At the r²SCAN level, the SnCuSbSe₃ (010) surface (P2₁/m) (4.0 Å film) shows a calculated smallest valence-to-conduction band gap at the same k-point of 1.089 eV.

At the r2SCAN+D3(BJ) level, MgSr₂S₃ (P3̄m1) shows a formation energy of -2.24 eV/atom.

At the vdW-DF3-opt2 level, a neutral V_S center (site 2 of 5) in ordered Hf₀.₅Zr₀.₅S₁.₂₅Te₀.₇₅ (P1) (24-atom cell, from the pure elements) (remark: doubtful: it includes the strain energy of another functional's geometry) shows a defect formation energy of 4.00 eV.

At the r²SCAN level, a neutral Ni_Ga center in GaZnNi (P4₂/mmc) (24-atom cell, from the pure elements) shows a defect formation energy of 1.04 eV.